pristine Ta(110), ordered monolayer of the carboxylic acid C7HF5O2 (R-COOH → RCOO* + ½ H2, R = pentafluorophenyl), Γ = 4.35 molecules nm⁻², 2/cell | rev-vdW-DF2 (remark: this kind of calculation missed its lab check; a carboxylate has bent over, and binds through its carbon too) | ML thickness (top atom of uncoated substrate to top atom of film, leaving out H): 7.3 Å